1. rhombohedral O8SiWZr2 in R3m, +2.25% strain along the [0001] axis, no transverse cell relaxation: r2SCAN average nearest-neighbor distance 1.791 angstrom, shortest Zr–neighbor distance in the first coordination shell 1.979 angstrom, largest Zr–ligand distance in the first coordination shell 2.013 angstrom
2. LiO4I in I41/a: PBE average nearest-neighbor distance 1.843 angstrom, cell parameter a 4.711 angstrom
3. Ga4Ge3 in C2/m, on the lattice of Sn4Ge3: PBE average nearest-neighbor distance 2.891 angstrom, mean first-shell distance ⟨R⟩ for the Ga site 3.329 angstrom
4. hexagonal ordered W0.75Mo0.25S2 in P-6m2, biaxially strained by -2.25% in the (0001) plane, cell otherwise fixed: PBE+D3(BJ) average nearest-neighbor distance 2.391 angstrom, shortest S–neighbor distance in the first coordination shell 2.385 angstrom, largest S–ligand distance in the first coordination shell 2.393 angstrom